Compound; Symmetry; Method; E_form [eV/atom]
ordered Ga₀.₅Al₀.₅P₀.₈₇₅As₀.₁₂₅; P3m1; GGA-PBEsol; -0.46
In₂AlP₂As; P3m1; GGA-PBE; -0.33